DFT results

LuScMn4C4 (F222) was studied in HSE (remark: doubtful: the cell and its end members may not have kept one structure), where its formation energy referenced to the Fddd phases of ScMn2C2 and LuMn2C2 equals 3.585 meV atom⁻¹.